Computed values

compound & case & theory & remark & theoretical mean energy of the majority-spin Ge p level in the gap (above the valence band edge) [eV] & theoretical bottom of the majority-spin Ge p level in the gap (above the valence band edge) [eV] & theoretical top of the majority-spin Ge p level in the gap (above the valence band edge) [eV] & filling of the majority-spin Ge p level in the gap [%] & share on Ge of the majority-spin Ge p level in the gap [%] \\
\hline
GaN (hexagonal, P63mc) with 2.78% Ge occupancy on the N site (1.2×10²¹ cm⁻³) & periodically doped with neutral impurities, r2SCAN cell parameters from before doping, excluding SOC & HSE06 on r2SCAN geometries & not checked against measurements & 1.07 & 0.84 & 1.31 & 100 & 30 \\